| compound | symmetry | method | result |
|---|---|---|---|
| triclinic C<sub>13</sub>H<sub>10</sub>ClFO<sub>3</sub>S<sub>2</sub> | P-1 | r²SCAN+rVV10 | electron effective mass 4.70 m_e |
| orthorhombic BaLaAlO<sub>4</sub> (barium lanthanum aluminum oxide) | P2<sub>1</sub>2<sub>1</sub>2<sub>1</sub> | DFT (r2SCAN) | electrons per atom (filled shells, Al 3p) 0.7; band centre from the valence band top (filled shells, Al 3p) -2.45 eV; electrons per atom (filled shells, O 2p) 5.1; band centre from the valence band top (filled shells, O 2p) -1.43 eV |
| rhombohedral At1 La1 Na2 O6 | R-3 | hybrid DFT (HSE06) | calculated band gap 2.77 eV |
| CeHS | P63/mmc | DFT (r2SCAN) | magnetisation 0.22 T |